crystal  space group  system  method  remark  result
an adlayer of C6H6 on N/Ti-terminated TiN(100)  -  1.07 nm² cell  rev-vdW-DF2  -  work function at a coverage of 0.9 per nm² 2.93 eV; average QTAIM (Bader) charge per adsorbate at 0.9 nm⁻² -0.05 e; work function at a coverage of 1.9 per nm² 2.85 eV; average QTAIM (Bader) charge per adsorbate at 1.9 nm⁻² -0.07 e; work function at a coverage of 2.8 per nm² 2.79 eV; average QTAIM (Bader) charge per adsorbate at 2.8 nm⁻² -0.06 e
atomic carbon adsorbed as a layer on Si-terminated Mo<sub>5</sub>Si<sub>3</sub>(110)  -  surface cell area 1.01 nm²  rev-vdW-DF2  lies above a mixture of thinner and denser layers in rev-vdW-DF2  work function at a coverage of 4.0 per nm² 5.19 eV; average QTAIM (Bader) charge per adsorbate at 4.0 nm⁻² -1.55 e
pseudomorphic rhodium on nickel (110)  -  2 ML coverage  r2SCAN+rVV10  -  work function 5.12 eV; minimum first-layer–substrate Ni distance 2.54 Å; average Bader charge of the first-layer atoms -0.10 e; unsigned Hirshfeld spin moment per atom in the outermost layer 0.42 μB; ε<sub>d</sub> − E<sub>F</sub> (top layer) -1.90 eV
atomic Br adlayer on Mo/N-terminated β-Mo<sub>2</sub>N(001)  -  surface cell area 1.08 nm²  rev-vdW-DF2  -  work function at a coverage of 0.9 per nm² 4.25 eV; average QTAIM (Bader) charge per adsorbate at 0.9 nm⁻² -0.53 e; work function at a coverage of 1.9 per nm² 4.31 eV; average QTAIM (Bader) charge per adsorbate at 1.9 nm⁻² -0.52 e; work function at a coverage of 3.7 per nm² 4.58 eV; average QTAIM (Bader) charge per adsorbate at 3.7 nm⁻² -0.51 e
pseudomorphic gold on platinum (111)  -  3 ML coverage  r2SCAN+rVV10  the slab's magnetism may be an artefact  work function 5.42 eV; minimum first-layer–substrate Pt distance 2.87 Å; average Bader charge of the first-layer atoms 0.03 e; unsigned Hirshfeld spin moment per atom in the outermost layer 0.00 μB; ε<sub>d</sub> − E<sub>F</sub> (top layer) -3.77 eV
pseudomorphic Cu on Re(0001)  -  2 monolayers  r2SCAN+rVV10  -  work function 4.26 eV; minimum first-layer–substrate Re distance 2.66 Å; average Bader charge of the first-layer atoms 0.00 e; unsigned Hirshfeld spin moment per atom in the outermost layer 0.00 μB; ε<sub>d</sub> − E<sub>F</sub> (top layer) -2.43 eV
clean Ru(0001) surface after uptake of 15.9 S atoms/nm²  -  0.76 nm² surface cell  RPBE//r2SCAN+rVV10  a rebuilt layer, which a real surface needn't reach; r2SCAN+rVV10 missed its lab check on level shifts  work function 4.83 eV; modification-induced work function change, ΔΦ 0.03 eV
Cu  No. 225  isolated [110] nanowire with a diameter of 1.15 nm, made, periodic cell containing 23 atoms  r2SCAN  this method missed its lab check on elements' work functions  work function 4.52 eV
clean (110) surface of nickel  -  0.68 nm² surface cell  r2SCAN+rVV10  its electronic state is in doubt  work function 4.31 eV
NiAl(110) slab, initially bare, with O surface coverage of 13.0 atoms per square nanometre  -  0.92 nm² surface cell  RPBE//r2SCAN+rVV10  a rebuilt layer, which a real surface needn't reach; r2SCAN+rVV10 missed its lab check on level shifts; r2SCAN+rVV10's magnetism here may be an artefact  work function 5.11 eV; modification-induced work function change, ΔΦ 0.49 eV
Rh  Fm-3m  free-standing 0.66 nm thick (111) film, 3 atomic layers, with 8 H atoms/nm² adsorbed in an ordered layer on the top face  RPBE on rescaled r2SCAN geometries  this method missed its lab check on elements' work functions  (Φ<sub>top</sub> + Φ<sub>bottom</sub>)/2 4.93 eV
free-standing monolayer 1H-TaS2 with O in place of one S of the upper face  -  simulation cell: periodic layer of 48 atoms  rev-vdW-DF2  -  work function (upper face) 6.12 eV
TiSi2  Fddd  free-standing 2.98 nm thick (001) film, with a the shortest axis and c the longest, 14 atomic layers  PBEsol on rescaled r2SCAN geometries  this method missed its lab check on elements' work functions  work function 3.68 eV
an adlayer of (CH3)3CN on Al-terminated Al3Ta(110)  -  1.4 nm² cell  rev-vdW-DF2  -  work function at a coverage of 2.9 per nm² 3.10 eV; work function at a coverage of 3.6 per nm² 2.98 eV; work function at a coverage of 4.3 per nm² 3.02 eV; average QTAIM (Bader) charge per adsorbate at 4.3 nm⁻² -1.54 e
Ir-Al compound IrAl  No. 221  freestanding 4.02-nm-thick (110)-oriented thin film, number of atomic layers N = 19  r2SCAN  this method missed its lab check on elements' work functions  work function 5.10 eV
CsCl-type RuSi(110) slab with Ru/Si termination and a NH<sub>3</sub> adsorbate layer  -  surface cell area 0.97 nm²  rev-vdW-DF2  -  work function at a coverage of 1.0 per nm² 4.19 eV; average QTAIM (Bader) charge per adsorbate at 1.0 nm⁻² 0.14 e; work function at a coverage of 2.1 per nm² 3.41 eV; average QTAIM (Bader) charge per adsorbate at 2.1 nm⁻² 0.11 e; work function at a coverage of 3.1 per nm² 3.02 eV; average QTAIM (Bader) charge per adsorbate at 3.1 nm⁻² 0.07 e
adsorbed layer of NO on Si-terminated CoSi<sub>2</sub>(111)  -  surface cell area 1.12 nm²  rev-vdW-DF2  the surface itself rearranges; lies above a mixture of thinner and denser layers in rev-vdW-DF2  work function at a coverage of 3.6 per nm² 5.57 eV; average QTAIM (Bader) charge per adsorbate at 3.6 nm⁻² -1.83 e; work function at a coverage of 5.4 per nm² 5.85 eV; average QTAIM (Bader) charge per adsorbate at 5.4 nm⁻² -1.73 e
initially bare Al(111), after adsorbing 3.6 N per nm²  -  0.83 nm² cell  RPBE//r2SCAN+rVV10  a rebuilt layer, which a real surface needn't reach; r2SCAN+rVV10 missed its lab check on level shifts  work function 4.17 eV; modification-induced work function change, ΔΦ 0.15 eV
N/ZrSi<sub>2</sub>(021) adatom layer (Si-terminated substrate, axes c < a < b)  -  surface cell area 0.92 nm²  rev-vdW-DF2  the surface itself rearranges; lies above a mixture of thinner and denser layers in rev-vdW-DF2  work function at a coverage of 16.4 per nm² 5.20 eV; average QTAIM (Bader) charge per adsorbate at 16.4 nm⁻² -2.05 e
pseudomorphic gold on osmium (0001)  -  2 ML coverage  r2SCAN+rVV10  -  work function 5.39 eV; minimum first-layer–substrate Os distance 2.90 Å; average Bader charge of the first-layer atoms -0.07 e; unsigned Hirshfeld spin moment per atom in the outermost layer 0.00 μB; ε<sub>d</sub> − E<sub>F</sub> (top layer) -3.85 eV
Ta/1H-NbS<sub>2</sub> monolayer with one upper-face S monovacancy (one Ta atom, no substrate)  -  binding site reached from above, in-plane periodic sheet, 47 atoms per cell excluding the adatom  rev-vdW-DF2  -  vacuum level on the atom's side minus Fermi level 5.61 eV
pseudomorphic osmium on nickel (111)  -  2 ML coverage  r2SCAN+rVV10  the program warned about an electronic state  work function 5.27 eV; minimum first-layer–substrate Ni distance 2.59 Å; average Bader charge of the first-layer atoms 0.00 e; unsigned Hirshfeld spin moment per atom in the outermost layer 0.03 μB; ε<sub>d</sub> − E<sub>F</sub> (top layer) -2.40 eV
clean Mo(110) surface after uptake of 4.8 N atoms/nm²  -  0.84 nm² surface cell  rev-vdW-DF2//r2SCAN+rVV10  r2SCAN+rVV10 missed its lab check on level shifts  work function 5.07 eV; modification-induced work function change, ΔΦ 0.29 eV
clean Ir(111) surface after uptake of 7.9 Br atoms/nm²  -  0.76 nm² surface cell  RPBE//r2SCAN+rVV10  r2SCAN+rVV10 missed its lab check on level shifts  work function 5.12 eV; modification-induced work function change, ΔΦ -0.24 eV